Simulation summary

We ran DFT (PBEsol) on the (10-10) surface of hexagonal Hf$_{6}$GaP$_{2}$ (hafnium gallium phosphide) (space group No. 189) (12.3-Å-thick slab) and found that its density of states within about 0.2 eV of the Fermi level is 0.830 states/eV per atom.

When the tetragonal Ba-Ca-Mg compound BaCa$_{2}$Mg (110) surface (space group No. 99) (8.7-Å-thick slab) is calculated with r2SCAN meta-GGA (remark: doubtful), the density of states within about 0.2 eV of the Fermi level is 1.275 states/eV per atom.

When tetragonal V-Pt compound VPt$_{7}$ (space group No. 139) is calculated with DFT-LDA, the density of states within about 0.2 eV of the Fermi level is 1.286 states/eV per atom, the spin polarisation near the Fermi level is 17.47 % and the largest spin moment on one atom is 0.558 μB.

We ran DFT (PBEsol) on the (001) surface of ScPdIn2 (space group Cmcm) (10.9 Å film) and found that its density of states within about 0.2 eV of the Fermi level is 0.611 states/eV per atom.

We ran HSE06 hybrid DFT on a (100) film of ScNiSn (about 10 Å thick, with Ge for the outermost Sn) and found that its density of states within about 0.2 eV of the Fermi level is 0.372 states/eV per atom.

We ran PBEsol+SOC on hexagonal InNi$_{3}$ and found that its density of states within about 0.2 eV of the Fermi level is 1.149 states/eV per atom, its largest spin moment on one atom is 0.163 μB and its largest orbital moment on one atom, in size is 0.013 μB.

When the (001) surface of orthorhombic YNiGe$_{2}$ (yttrium nickel germanide) (space group No. 63) (8.3-Å-thick slab) is calculated with HSE03, the density of states within about 0.2 eV of the Fermi level is 0.344 states/eV per atom.

We ran HSE06 hybrid DFT on the hexagonal Ta-Fe-Ga compound Ta$_{2}$Fe$_{3}$Ga (10-10) surface (space group No. 194) (8.3-Å-thick slab) and found that its density of states within about 0.2 eV of the Fermi level is 0.459 states/eV per atom, its spin polarisation near the Fermi level is 11.01 % and its largest spin moment on one atom is 3.238 μB.